Simulation summary

When CH3OH adsorbed on Ru(0001) precovered with 2.9 tmm per nm² (1.02 nm² cell, tmm: trimethylenemethane) is calculated with RPBE//rev-vdW-DF2 (remark: the same calculation in rev-vdW-DF2 missed its lab check on clean surfaces), the E_ad (negative = bound) is 0.05 eV.
We ran rev-vdW-DF2 on the reaction AlH(CH3)2I* + Cu* → Al(CH3)2I* + CuH* on Al/Cu-terminated θ-CuAl2(101) (remark: further bonds break past the saddle) and found that its transition-state Al–H bond length for the bond being broken is 2.55 Å, its H–Cu distance in the transition state, forming bond is 2.00 Å, its ν_imag of the transition state (magnitude, slab frozen) is 612 1/cm, its net Bader charge on the adsorbate in the activated complex is -1.38 e and its change in forward activation energy on including zero-point energy is -0.06 eV.
We ran rev-vdW-DF2 on the reaction Si(CH3)3(N(C(CH3)(NCH(CH3)2))(CH(CH3)2))* → Si(CH3)2(N(C(CH3)(NCH(CH3)2))(CH(CH3)2))* + CH3* on Co(0001) and found that its transition-state Si–C bond length for the bond being broken is 2.09 Å, its ν_imag of the transition state (magnitude, slab frozen) is 218 1/cm, its net Bader charge on the adsorbate in the activated complex is -0.55 e and its change in forward activation energy on including zero-point energy is -0.06 eV.
When an ordered monolayer of the alkyne C20H38 (R-C≡CH → RCC* + ½ H2, R = octadecyl) on adsorbate-free Ni(111) surface (3.85 molecules per nm², 1 per cell) is calculated with rev-vdW-DF2 (remark: not checked against measurements), the per-molecule reaction energy ΔE_r (from the uncoated surface and gaseous reactant, ΔE_r < 0 favorable) is -3.36 eV, the areal reaction energy ΔE/A (uncoated surface and gas as reference, ΔE < 0 favorable) is -12.9 eV/nm² and the bare-substrate work function is 5.38 eV.
We ran RPBE ΔSCF on r2SCAN+rVV10 geometries on a Si atom (in SiH3; bonded to 3 H, and to 4 Cu of the surface; one of 2 alike) of reacted Si2H6 (split into 2 × SiH3 (on Cu)) on bare Cu(100) (coverage 0.99 per nm²) (remark: not checked against measurements; other products may be lower) and found that its vacuum-referenced Si 2p3/2 binding-energy shift (work function of the adsorbate-free surface added) vs. gas-phase Si2H6 (Si bonded to 3 H and Si) is -2.19 eV.
When the reaction SiH2F* → SiH2* + F* on Co/Si-terminated CoSi2(110) is calculated with RPBE//rev-vdW-DF2 (remark: not checked against measurements), the surface reaction energy ΔE, each adsorbate in its own cell is 0.27 eV.
We ran rev-vdW-DF2 on a single Bi adatom on one-layer MoTe2 (unreacted with the surface) (remark: the same calculation in r2SCAN+rVV10 missed its lab check) and found that its energy gain on adsorption of an isolated atom, E(slab) + E(free atom) − E(adatom/slab) is 0.46 eV.
We ran r²SCAN on Mo substituting for W at the (103)[010] symmetric tilt grain boundary in C11b WSi2 (most stable site, one solute atom per 1.00 nm²) and found that its shortest Mo–Si interatomic distance involving the solute is 2.60 Å, its shortest Mo–W interatomic distance involving the solute is 3.19 Å, its Bader charge of the Mo solute is 0.19 e and its Voronoi volume of the Mo solute is 13.4 Å³.